First-principles data

Q: What does HSE06 give for the (010) surface of Pd2B (space group Pnnm) (10.2 Å film)?
A: The density of states N(E) averaged over approximately E<sub>F</sub> ± 0.2 eV is 0.208 states/eV per atom.

Q: What does r²SCAN give for MgCd2ZnTe2S2 (space group Cmm2)?
A: The enthalpy of formation is -0.81 eV atom⁻¹.